DFT results

compound	case	functional	remark	result
clean Mo(110) surface	Ti atom (bonded to 4 O, and to 2 Mo of the surface) of intact adsorbed Ti(OMe)4, adsorbed at an areal density of 0.89/nm²	r²SCAN+rVV10	-	shortest Ti–O bond 1.95 Å; d_max(Ti–O) 2.00 Å; Ti(adsorbate)-Mo(surface) bond distance 2.64 Å; vertical position with respect to the top non-H surface atom prior to adsorption 2.1 Å
chlorinated rutile TiO2(110), with 2.6 terminal Cl and 2.6 bridging Cl per nm²	surface Ti atom (bonded to 5 O, and to F of the adsorbate; 2.4 Å below the adsorbate-free surface's top heavy atom) beside reacted F2 (split into 2 × F (on Ti)), adsorbed at an areal density of 0.87/nm²	r²SCAN+rVV10	other products may be lower	shortest Ti–O bond 1.77 Å; d_max(Ti–O) 2.13 Å; distance from surface Ti to the bonded F atom of the adsorbate 1.94 Å